Calculations on the reaction O-GaEt2* + N2H4 → O-GaEt(NHNH2)* + C2H6 (co-reactant's ligand exchange; following O-H* + GaEt3 → O-GaEt2* + C2H6; the grafted Ga is bonded to one O and one OH of the surface) on α-cristobalite SiO2(101) with a single-silanol surface concentration of 4.9 × 10¹⁴ cm⁻² (1.63 nm² supercell) with RPBE//r2SCAN+rVV10 (remark: not checked against measurements) yield a reaction energy (from the separated reactants to the separated products) of -0.70 eV, a reaction energy (from the separated reactants to the separated products, at the best site found) of -0.81 eV, a reaction energy (from the separated reactants to the adsorbed products, before desorption) of -0.45 eV and a desorption energy of the gaseous product of -0.25 eV.
With RPBE//rev-vdW-DF2, we obtain for the decomposition of surface-bound HCOOH to surface-bound HCOO and H on Mo(321) with 5.4 coadsorbed I atoms per nm² (surface cell area 1.11 nm²) (remark: not checked against measurements; the layer rearranges into a higher form than its reference, and a lower one may exist) a reaction energy (each species adsorbed separately) of -1.32 eV.
Calculations on the step from cyclo[CCH2CH2CCHCH2CHCH]* and O* (initial state) to cyclo[CCCH2CH2CCHCH2CH]* and OH* (final state) on the Ir(100) facet with r2SCAN+rVV10//rev-vdW-DF2 (remark: not checked against measurements) yield a reaction energy (each species adsorbed separately) of -0.47 eV.
With optB88-vdW//rev-vdW-DF2, we obtain for the surface step AlH(CH3)2Cl* + NiCl* → Al(CH3)2Cl* + NiHCl* on the aluminum-terminated (100) face of NiAl (remark: this method puts whole depositions too far uphill; a bond is so stretched that an adsorbate may be little more than its pieces) a reaction energy (each species adsorbed separately) of -0.25 eV.
With r2SCAN+rVV10//rev-vdW-DF2, we obtain for the reaction HI* → H* + I* on Si-terminated tetragonal WSi2(112) precovered with 4.8 Cl per nm² (1.24 nm² cell) (remark: not checked against measurements; the surface itself rearranges; the layer rearranges into a higher form than its reference, and a lower one may exist) a reaction energy (each species adsorbed separately) of -1.11 eV.
Calculations on the reaction SiCl3* → SiCl2* + Cl* (decomposition of an adsorbed fragment; the group's Cl moves to a surface Ge atom that is bonded to its site, and its Si atom bonds to a surface Ge atom that is bonded to its site) at neighbouring atoms of two dimers in one row (Ge-SiCl3 and Ge-Cl) on otherwise bare Ge(001)-(2×1) (2.56 nm² surface cell) with rev-vdW-DF2//r2SCAN+rVV10 (remark: not checked against measurements) yield a reaction energy (to the product, at the best site found) of 0.02 eV.
With optB88-vdW//rev-vdW-DF2, we obtain for Si2H6(ads) → 2 SiH3(ads) on Ru(10-15) with 8.9 preadsorbed O atoms per nm² (surface cell area 1.35 nm²) (remark: not checked against measurements; it may split as it lands; the layer rearranges into a higher form than its reference, and a lower one may exist; the search may have missed a lower arrangement of the layer) a reaction energy (each species adsorbed separately) of -2.29 eV.
With RPBE//rev-vdW-DF2, we obtain for O2* → 2 O* on Rh(211) with 1.7 nm⁻² of preadsorbed hexafluoroacetylacetonate (1.78 nm² cell, hfac: hexafluoroacetylacetonate) (remark: not checked against measurements; the layer has a lower arrangement that the search missed; the search may have missed a lower arrangement of the layer) a reaction energy (each species adsorbed separately) of -2.68 eV.
With rev-vdW-DF2, we obtain for the reaction SiHF2* → SiF2* + H* on Si-terminated ZrSi2(021) (axes c < a < b) (remark: not checked against measurements) a reaction energy (each species adsorbed separately) of -0.37 eV.
Calculations on the splitting of CH3NC(CH2)NCH3* into CH3NCNCH3* and CH2* on the silicon-terminated (111) face of CoSi2 already carrying 5.4 adsorbed chlorine atoms per square nanometer (surface cell area 1.12 nm²) with RPBE//rev-vdW-DF2 (remark: not checked against measurements; the surface itself rearranges; the layer rearranges into a lower form than its reference; the layer has a lower arrangement that the search missed) yield a reaction energy (each species adsorbed separately) of -0.31 eV.
With rev-vdW-DF2, we obtain for the surface reaction CH3C(C)C(C)CH2_ads → CH2C(C)C(C)CH2_ads + H_ads on RuAl(110), Al/Ru termination (remark: not checked against measurements) a reaction energy (each species adsorbed separately) of -0.16 eV.
Calculations on the reaction N-SiH2(NHtBu)* + H → N-SiH(NHtBu)* + H2 (hydrogen abstraction by a radical; following N-H* + SiH2(NHtBu)2 → N-SiH2(NHtBu)* + tBuNH2; the grafted Si is bonded to one NH of the surface) on β-Si3N4(0001) slab with 6.0 NH2 and 6.0 NH surface sites per nm² (1.50 nm² supercell) with HSE06-D3(BJ)//r2SCAN+rVV10 with a CCSD(T) cluster correction (remark: not checked against measurements) yield a reaction energy (from the separated reactants to the separated products) of -0.50 eV, a reaction energy (from the separated reactants to the adsorbed products, before desorption) of -0.55 eV and a desorption energy of the gaseous product of 0.05 eV.
With r2SCAN+rVV10//rev-vdW-DF2, we obtain for the dissociation of adsorbed SiH3CH3 into adsorbed CH3 and SiH3 on the Ru/Si-terminated (110) surface of CsCl-structured RuSi bearing 14.4 Si atoms per nm² (surface cell area 0.97 nm²) (remark: not checked against measurements; the surface itself rearranges; the layer rearranges into a higher form than its reference, and a lower one may exist) a reaction energy (each species adsorbed separately) of -0.39 eV.
Calculations on splitting of SiH3CH3* into co-products CH3* and SiH3* on the (110) face of tungsten with rev-vdW-DF2 (remark: not checked against measurements) yield a reaction energy (each species adsorbed separately) of 0.02 eV.
Calculations on OH* → H* + O* on Si-terminated Mo3Si(110) with 17.7 Si/nm² preadsorbed (surface cell area 1.35 nm²) with rev-vdW-DF2 (remark: not checked against measurements; the surface itself rearranges; the layer rearranges into a lower form than its reference; the search may have missed a lower arrangement of the layer) yield a reaction energy (each species adsorbed separately) of -0.75 eV.
Calculations on the reaction Al(CH3CH(CH2)CH3)3* + CuCl* → Al(CH3CH(CH2)CH3)3Cl* + Cu* on Al/Cu-terminated η2-CuAl(001) (axes b < c < a) with RPBE//rev-vdW-DF2 (remark: this method puts whole depositions too far uphill; a pose with a barely broken bond is lower) yield a reaction energy (each species adsorbed separately) of 0.26 eV.
Calculations on the reaction Si-N + H2 → Si-H + H-N of one molecule with one Si-N bond in amorphous Hf2Si2O5N2 network (lowest-lying among such bonds considered) with rev-vdW-DF2 on r2SCAN+rVV10 geometries (remark: the same calculation in r2SCAN+rVV10 missed its lab check on reaction energies; a learned potential made the glass; the search is unsure in glasses with a metal) yield a reaction energy (from the free gas and the empty glass, negative if favourable) of -1.08 eV.
Calculations on the reaction Hf(N(CH3)2)3(NH2)(Cp)* → Hf(N(CH3)2)3(Cp)* + NH2* on Hf/N-terminated HfN(100) with r2SCAN+rVV10//rev-vdW-DF2 (remark: this method puts whole depositions too far uphill) yield a reaction energy (each species adsorbed separately) of 0.70 eV.
Calculations on Ta(CH3)3(NH)Cl2(a) + H(a) → Ta(CH3)2(NH)Cl2(a) + CH4(a) on an ε-TaN(10-11) slab terminated by N atoms with rev-vdW-DF2 (remark: this method puts whole depositions too far uphill) yield a reaction energy (each species adsorbed separately) of -0.93 eV.
Calculations on the reaction Si-C + H2 → Si-H + H-C of one molecule with one Si-C bond in hydrogenated amorphous silicon carbon nitride (SiCN:H) with 21 at.% H (model composition Si46N32C26H28) (lowest-lying among such bonds considered) with PBE0-D3(BJ) on r2SCAN+rVV10 geometries (remark: the same calculation in r2SCAN+rVV10 missed its lab check on reaction energies; the glass is a bond-switching model; this glass's gap and easiest reactions may be those of defects) yield a reaction energy (from the free gas and the empty glass, negative if favourable) of -1.77 eV.
Calculations on the reaction Ge2H5* → GeH2* + GeH3* (decomposition of an adsorbed fragment; the group's GeH3 moves to a surface Si atom that is three or more bonds from its site, and its Ge atom bonds to a surface Ge atom that is two bonds from its site) at the two atoms of one dimer (Si-Ge2H5 and Si-H) on otherwise clean Si0.5Ge0.5(001)(2×1) of an unrelaxed epilayer lattice-locked to silicon, −2.0% biaxial strain (2.36 nm² surface cell) with RPBE//r2SCAN+rVV10 (remark: not checked against measurements; a bare dimer is flat rather than buckled in some state; one random arrangement of the alloy; the surface rearranged as it relaxed) yield a reaction energy (to the product, at the best site found) of -0.53 eV.
With RPBE//rev-vdW-DF2, we obtain for the surface reaction SiI2_ads → SiI_ads + I_ads on tetragonal MoSi2(110) terminated by both Mo and Si atoms (remark: not checked against measurements) a reaction energy (each species adsorbed separately) of -0.38 eV.
Calculations on the etch step *GeF + HF(g) → *GeF-F + H (on 1 O) (HF splitting its H-F bond; once the site has reacted with 1 HF) on pristine rutile GeO2(110) (1.07 nm² surface cell) with HSE06-D3(BJ)//r2SCAN+rVV10 (remark: not checked against measurements; other bonds change too; sensitive to the slab's thickness) yield a reaction energy (from the separated reactants to the product) of 0.40 eV.
With HSE06-D3(BJ)//r2SCAN+rVV10, we obtain for the reaction SnH3* + H* → SnH2* + H2(g) (elimination from an adsorbed fragment; the group's H leaves with the other site's H) at the two atoms of one dimer (Si-SnH3 and Si-H) on otherwise H-passivated Si(001)-(2 × 1) surface (2.36 nm² supercell) (remark: not checked against measurements) a reaction energy (to the separated products, at the best site found) of 1.13 eV.